Calculated properties

LiSr2NiN2 (lithium strontium nickel nitride) (space group P4_2/mnm) was studied in r²SCAN (remark: with most of the surface rearranged), where its area-weighted mean surface energy from the Wulff construction equals 0.74 J/m², its particle elongation (Gibbs–Wulff construction) equals 1.03 and its E_form (5 nm NP) equals -0.517 eV atom⁻¹.
TiCu3Al intermetallic (space group R-3m) was studied in r²SCAN, where its area-weighted mean surface energy from the Wulff construction equals 1.638 J/m², its flatness of the Wulff polyhedron equals 1.14, its particle elongation (Gibbs–Wulff construction) equals 1, its sphericity of the Wulff shape equals 0.95 and its E_form (5 nm NP) equals 0.012 eV atom⁻¹.
Pb6IrO12 (space group R-3) was studied in GGA-PBEsol, where its area-weighted mean surface energy from the Wulff construction equals 0.452 J/m², its area fraction of the dominant facet family in the Wulff shape equals 37 %, its flatness of the Wulff polyhedron equals 1.06, its particle elongation (Gibbs–Wulff construction) equals 1, its sphericity of the Wulff shape equals 0.93 and its E_form (5 nm NP) equals -0.905 eV atom⁻¹.
Ca4PdCu3 intermetallic (space group Pmm2) was studied in DFT-LDA, where its area-weighted mean surface energy from the Wulff construction equals 0.78 J/m², its area fraction of the dominant facet family in the Wulff shape equals 43 %, its flatness of the Wulff polyhedron equals 1.39, its particle elongation (Gibbs–Wulff construction) equals 1.04, its sphericity of the Wulff shape equals 0.89 and its E_form (5 nm NP) equals -0.133 eV atom⁻¹.
Sc3UN4 (space group Cmmm) was studied in r²SCAN, where its area-weighted mean surface energy from the Wulff construction equals 1.263 J/m², its flatness of the Wulff polyhedron equals 1.01, its particle elongation (Gibbs–Wulff construction) equals 1.06 and its E_form (5 nm NP) equals -1.824 eV atom⁻¹.
Within r2SCAN+rVV10, CuBe2GaTe4 (copper beryllium gallium telluride) (space group I-4) is found to have an area-weighted mean surface energy from the Wulff construction of 0.576 J/m², a particle elongation (Gibbs–Wulff construction) of 1, a sphericity of the Wulff shape of 0.89 and an E_form (5 nm NP) of -0.259 eV atom⁻¹.
In4AsTe3 (space group I4/mmm) (face: (1 1 2)) was studied in r2SCAN+rVV10, where its area-weighted mean surface energy from the Wulff construction equals 0.43 J/m², its area fraction of the dominant facet family in the Wulff shape equals 49 %, its flatness of the Wulff polyhedron equals 1, its particle elongation (Gibbs–Wulff construction) equals 1.08, its sphericity of the Wulff shape equals 0.91 and its E_form (5 nm NP) equals -0.230 eV atom⁻¹.
Within r²SCAN, Y3Zr2N4 (yttrium zirconium nitride) (space group C2/m) is found to have an area-weighted mean surface energy from the Wulff construction of 1.327 J/m², an area fraction of the dominant facet family in the Wulff shape of 68 %, a flatness of the Wulff polyhedron of 1, a particle elongation (Gibbs–Wulff construction) of 1.13, a sphericity of the Wulff shape of 0.82 and an E_form (5 nm NP) of -1.543 eV atom⁻¹.
CrB-type vanadium monoboride (face: (0 1 0)) was studied in r²SCAN, where its area-weighted mean surface energy from the Wulff construction equals 3.77 J/m², its area fraction of the dominant facet family in the Wulff shape equals 53 %, its flatness of the Wulff polyhedron equals 1.03, its particle elongation (Gibbs–Wulff construction) equals 1.05, its sphericity of the Wulff shape equals 0.93 and its E_form (5 nm NP) equals -0.647 eV atom⁻¹.
Within r2SCAN+rVV10, CsPrC2O6 (space group C2/c) is found to have an area-weighted mean surface energy from the Wulff construction of 0.51 J/m², an area fraction of the dominant facet family in the Wulff shape of 34 %, a flatness of the Wulff polyhedron of 1.32, a particle elongation (Gibbs–Wulff construction) of 1.03, a sphericity of the Wulff shape of 0.89 and an E_form (5 nm NP) of -2.252 eV atom⁻¹.
Pr2Au5Zn5 intermetallic (space group Cmmm) was studied in r2SCAN+rVV10, where its area-weighted mean surface energy from the Wulff construction equals 1.35 J/m², its flatness of the Wulff polyhedron equals 1.01, its particle elongation (Gibbs–Wulff construction) equals 1.06, its sphericity of the Wulff shape equals 0.97 and its E_form (5 nm NP) equals -0.337 eV atom⁻¹.
ZrSi2O6 (space group C2/c) was studied in r²SCAN (remark: with most of the surface rearranged), where its area-weighted mean surface energy from the Wulff construction equals 1.33 J/m², its area fraction of the dominant facet family in the Wulff shape equals 33 %, its flatness of the Wulff polyhedron equals 1.19, its particle elongation (Gibbs–Wulff construction) equals 1.044 and its E_form (5 nm NP) equals -3.060 eV atom⁻¹.
AgTe2 (space group C2/m) was studied in r2SCAN+rVV10, where its area-weighted mean surface energy from the Wulff construction equals 0.376 J/m², its area fraction of the dominant facet family in the Wulff shape equals 23 %, its flatness of the Wulff polyhedron equals 1.13, its particle elongation (Gibbs–Wulff construction) equals 1.2, its sphericity of the Wulff shape equals 0.93 and its E_form (5 nm NP) equals 0.088 eV atom⁻¹.
Within r²SCAN, TmIrO4 (space group P2/c) is found to have an area-weighted mean surface energy from the Wulff construction of 1.19 J/m², an area fraction of the dominant facet family in the Wulff shape of 37 %, a flatness of the Wulff polyhedron of 1.18, a particle elongation (Gibbs–Wulff construction) of 1.27, a sphericity of the Wulff shape of 0.92 and an E_form (5 nm NP) of -1.973 eV atom⁻¹.
Within r2SCAN+rVV10, Na2NbI6 (sodium niobium iodide) (space group P321) (remark: with most of the surface rearranged) is found to have an area-weighted mean surface energy from the Wulff construction of 0.20 J/m², a flatness of the Wulff polyhedron of 1.31, a particle elongation (Gibbs–Wulff construction) of 1, a sphericity of the Wulff shape of 0.95 and an E_form (5 nm NP) of -0.856 eV atom⁻¹.
Within GGA-PBEsol, α-WB (space group I41/amd) is found to have an area-weighted mean surface energy from the Wulff construction of 2.88 J/m², an area fraction of the dominant facet family in the Wulff shape of 61 %, a flatness of the Wulff polyhedron of 1, a particle elongation (Gibbs–Wulff construction) of 1.08, a sphericity of the Wulff shape of 0.92 and an E_form (5 nm NP) of -0.187 eV atom⁻¹.